{"formula": "ordered Hg0.25Zn0.25Cd0.5Te", "sg": "Pmm2", "xc": "WC", "remark": "doubtful: it includes the strain energy of another functional's geometry", "E_mix (ref. HgZn3Te4 and HgCd3Te4, both Pmm2) [meV per atom]": 4.551}